Calculated properties

According to r2SCAN with HSE06 band edges, an interstitial cobalt atom (Co<sub>i</sub>) in zinc-blende GeSi (remark: a lower state may be missing; less sure for a partly filled d or f shell; a charge may not be stable) has a trap level E<sub>t</sub> − E<sub>v</sub> (+1/0) of 0.79 eV, a trap depth E<sub>c</sub> − E<sub>t</sub> (+1/0) of 0.30 eV, a trap level E<sub>t</sub> − E<sub>v</sub> (0/-1) of 1.01 eV and a trap depth E<sub>c</sub> − E<sub>t</sub> (0/-1) of 0.08 eV.
At the LC-ωPBE + transition-state theory with a kT/h prefactor level, a trivalent silicon center bonded to one Si and two O atoms near the interface in SiO<sub>2</sub>-covered Si<sub>0.75</sub>Ge<sub>0.25</sub>(110) strained to match Si (1.4 Å into the amorphous SiO2 from interface 1, total charge 0, reaction: Si• + NH3 → Si-NH2 + H) (remark: one path at one site in one model; the released atom ends up bonded, not free; an end point may not be fully relaxed; more than one step, with one saddle converged; not checked against measurements) shows a log₁₀ of the forward reaction rate (s⁻¹) including zero-point energy at 125 °C of 10.8 and a log₁₀ of the forward reaction rate (s⁻¹) including zero-point energy at 400 °C of 11.9.
At the hybrid DFT (HSE06) level, Pca2_1 ZrO<sub>2</sub>:(Gd,Ge) with 6.25% Gd and 3.12% Ge on the cation sublattice and 1.56% charge-compensating V_O on the O sublattice (mechanically free, single Zr<sub>29</sub>Gd<sub>2</sub>GeO<sub>63</sub> SQS, monodomain, long axis as 1, polarization as 3, sign of P taken from the fluorite reference) (remark: not checked against measurements; functionals disagree widely) shows an e33 piezoelectric coefficient of -0.76 C/m².
At the rev-vdW-DF2 level, the band of the symmetric Si-C stretch of CH3 bonded to Si (mixed with the bend of NH bonded to two Si; one mode per cell) at the reacting site after the step N-H* + SiMe3(NMe2) → N-SiMe3* + HNMe2 on (101) surface of α-cristobalite SiO<sub>2</sub> with 4.9 NH<sub>2</sub> groups per nm² (cell area 1.6 nm²) (remark: one of several forms of this termination; the product may have lower forms) shows an average length of the bonds undergoing the stretching vibration of 1.881 Å.